Within transition-state theory on HSE06-D3(BJ)//r²SCAN+rVV10, the reaction Mo(CO)6 → MoC6O6(NH2)* (in which the surface's Si-N bond parts, with what it took from the surface in brackets) at a full inhibitor layer of methanesulfonic acid (bound by MeSO3H + NH2* → CH3SO3* + NH3; 3.4 per nm²) on amorphous Si3N4 with 4.3 NH2 and 4.3 NH per nm² (1.16 nm² cell, gas at 10 Pa) (remark: not checked against measurements; an unconfirmed saddle; its edge-sharing tetrahedra may be unusually reactive; one patch of a glass that a learned potential made; the slab has a lower form; with estimated vibrations) is found to have a log10[k(250 °C)/s⁻¹] for the adsorbed precursor state reacting of -10.1.
Within transition-state theory on optB88-vdW//r²SCAN+rVV10, the reaction [C2H3O2]* + Ru(C6H6)(chd) → [C2H3O2]Ru(C6H6)* + chd (Ru(C6H6)(chd) = (benzene)(1,3-cyclohexadiene)ruthenium) at a full inhibitor layer of acetic acid (bound by AcOH + OH* → C2H3O2* + H2O; 3.4 per nm²) on amorphous SiO2 surface with an OH density of 4.1 nm⁻² (1.45 nm² cell, gas at 10 Pa) (remark: not checked against measurements; from a constrained structure, not a true saddle; one patch of a glass that a learned potential made; the products lie above the transition state; the slab has a lower form; with estimated vibrations) is found to have a log10[k(250 °C)/s⁻¹] for the adsorbed precursor state reacting of -15.0.